DFT results

Compound  Space group  Case  Method  Remark  Result
Zr5Ag  P4/mmm  -  MS-PBEl  -  enthalpy of formation -0.05 eV/atom
KLa2FeO6  R-3  -  PBEsol  -  enthalpy of formation -2.37 eV/atom
CdAlBiSe  R3m  -  PBEsol  -  polycrystalline shear modulus in the Voigt-Reuss-Hill approximation 18.92 GPa; Young's modulus (Voigt–Reuss–Hill average) 49.93 GPa; C11 75.21 GPa; C12 33.15 GPa; C13 28.28 GPa; C33 84.45 GPa
delafossite PdCoO2  R-3m  +1.5% uniaxial strain along [1-100]  PBEsol  -  lowest optical-branch frequency at the BZ center (negative for an imaginary mode) 160.9 cm^-1
CuMnAs  P4/nmm  -  CHGNet 0.3.0 (machine-learned potential)  not the ground state  atomic volume 14.3 Å³/atom
NiSbAs  P2_1/c  -  r2SCAN  -  bulk elastic modulus 109 GPa
Ga7P2N2Sb3  R3m  -  HSE06  -  atomic volume 21.1 Å³/atom
CsKAg2Te2  P-3m1  -  r2SCAN  -  lowest optical-branch frequency at the BZ center (negative for an imaginary mode) 36.87 cm^-1